diffusion of the interstitial F along the coincidence interface of C54 TiSi2(001) with Si-terminated 3C-SiC(111), matched at 3:7 surface cells, rotated by 10.7°, SiC strained by 1.6% and 1%, with a the shortest axis and c the longest by RPBE (remark: the same calculation in r2SCAN missed its lab check; an idealized interface; some host atoms leave their sites in the lowest form) => segregation energy referenced to the identical defect in bulk TiSi2 (negative values favor segregation) -2.09 eV
gaseous GaMe(SH), name: methyl(sulfanyl)gallium by binary-encounter-Bethe (BEB) theory on G0W0 levels//ωB97X-D3(BJ) (remark: not checked against measurements) => electron energy at the ionization cross section maximum 64 eV
BN in F-43m, Zn on B's site, charge +1, spin 1, about C3v symmetry by HSE06 (remark: such values missed their lab check; not corrected for spin contamination) => ZFS parameter D (spin-spin only) 2506 MHz, unsigned ZFS E value (electron spin dipolar term only) 0.00 MHz
the transition state for diffusion of F into the Al-terminated NiAl(100) surface, the most weakly bound atom of an adsorbed layer of 10.6 F atoms/nm² (7 per cell), with the others left on the surface, between its most stable site up to 2.15 Å deep and that 2.15 to 4.3 Å deep by rev-vdW-DF2 (remark: run without spin, though it may be magnetic) => maximum host-atom displacement induced by all F atoms in the cell 1.14 Å, substrate deformation energy per supercell caused by all its F atoms 2.78 eV
GaN in #186, substitutional Zn on the Ga site at a perfect basal ⟨a⟩ screw dislocation, Burgers vector 1/3⟨11-20⟩, line along ⟨11-20⟩, core structure: shuffle set, in the middle of a six-membered ring, one defect per 12.7 Å of line by r2SCAN => Zn nearest-neighbour distance at the dislocation core (q = -1) 2.04 Å, Löwdin atomic charge of Zn at the dislocation core (defect charge state -1) 1.49 e, distance from the dislocation core center to the most stable site, q = -1 1.3 Å, ΔV/V (Voronoi) of its most favorable site in the clean core (q = -1) 2.1 %
CH4(ads) on RuAl(110) with Al/Ru termination by detailed balance with unit sticking on rev-vdW-DF2 (remark: this method missed its lab check on binding energies) => base-10 logarithm of the desorption rate constant in s⁻¹ at 200 °C 11.3, base-10 logarithm of the desorption rate constant in s⁻¹ at 300 °C 11.5, base-10 logarithm of the desorption rate constant in s⁻¹ at 400 °C 11.6
m-HfO2, copper–scandium defect pair (Cu_i–Sc_Hf), charge -1, spin 1/2, about C1 symmetry, nucleus: O with 4 Hf at 2.09 to 2.30 Å and 1 Cu at 2.27 Å, 2.27 Å from the atom with the most spin by HSE06 (remark: this charge is never the stable one) => principal component of A(¹⁷O) with the smallest absolute value -40.0 MHz, ¹⁷O principal hyperfine coupling constant (middle by magnitude) -40.1 MHz, ¹⁷O A-tensor eigenvalue of largest magnitude -70.7 MHz, core-polarization contribution to the ¹⁷O isotropic hyperfine coupling constant 7.59 MHz
α-cristobalite SiO2(101) slab bearing 4.9 single silanols (≡Si-OH) per square nanometer of surface, those unreacted O-H bonds that were held in place (2 per cell) around the step Zn-O-H* + HfCl4 → Zn-O-HfCl3* + HCl (earlier: ZnMe2 binds at O-H and loses Me as CH4, then H2O replaces the grafted group's Me with OH, releasing CH4), 1.6 nm² per periodic cell by finite-field PBEsol (remark: not checked against measurements; each bond is taken as a local mode) => total IR intensity of their stretching modes before the reaction step (electric field normal to the surface) 12 km/mol